Computed values

crystal & symmetry & functional & abs. cross section per particle volume (small sphere in water, 400–700 nm) [μm²/μm³] & abs. cross section per particle volume (small sphere in water, 700–1350 nm) [μm²/μm³] \\
\hline
Sr$_2$Pd$_4$ZnSb$_3$ & P-4m2 & r2SCAN & 31 & 7.2 \\
Mg$_5$Pd$_4$Al$_4$ & I4/m & r2SCAN & 15 & 2.8 \\
CaMg$_2$Ag$_3$ & P4/mmm & r2SCAN & 21 & 2.5 \\
AcScZn$_2$Al$_2$ & P-3m1 & r2SCAN & 14 & 6.6 \\
Ti$_3$ZnIn$_2$ & P4/mmm & r2SCAN & 17 & 5.7 \\
Hf$_4$ZnC$_2$Bi & P-6m2 & r2SCAN & 20 & 4.9 \\
BaAu$_2$InS$_4$ & I222 & r2SCAN+rVV10 & 5.8 & 7.7 \\
YAl$_6$ & P4/nbm & r2SCAN & 7.4 & 3.0 \\
RuIrSi$_2$ & Cm & r2SCAN & 8.7 & 5.1 \\
Zr$_2$Zn$_2$In & Cmmm & r2SCAN & 15 & 4.9 \\
TaFeP & Pnma & r2SCAN & 10 & 2.7 \\
Ag7Ge & Fm-3m & r2SCAN & 25 & 2.0 \\